[r²SCAN+rVV10] AlNaK₂P₂ (space group #72), neutral vacancy on the Na sublattice (V_Na), Na-rich conditions: unrelaxed formation energy = 1.95 eV
[HSE06] zircon-type HfSiO₄, Niᵢ diffusion, charge state 0 (remark: this method missed its lab check): migration barrier (along [0 0 1]) = 0.16 eV
[RPA+ on r²SCAN's orbitals] zinc-blende ZnS, Snᵢ diffusion, charge state +2 (remark: In r2SCAN a form with the displaced host atom further from the guest, or the host further rearranged, lies up to 0.2 eV below the lowest compact form; this method missed its lab check): migration barrier (in all three dimensions) = 0.42 eV
[r2SCAN] Co₂ZrSi₂ (001) (space group #139), top layer a half layer of Zr, then Si: work function = 3.45 eV
[r²SCAN+rVV10] Al₀.₂₄₄In₀.₇₅₆Sb (space group #216), random solid solution: formation energy = -0.20 eV per atom
[HSE06] Tm₃B₅O₁₂ (space group #53), C substitutional on O (C_O), 4g site at (0.25, 0.34, 0.25) (remark: further charges may be stable; 4f levels left out): transition level above valence band (0/-1) = 2.74 eV, transition level below conduction band (0/-1) = 4.43 eV, transition level above valence band (-1/-2) = 4.50 eV, transition level below conduction band (-1/-2) = 2.67 eV
[r2SCAN] AuO (100) (space group #15), top layer a half layer of Au, then O: work function = 5.41 eV
[HSE06] C6H6CdN10O2S (space group P-1), (102) surface, ending in N over C2H2N, from the bulk band edges: ionization potential = 6.93 eV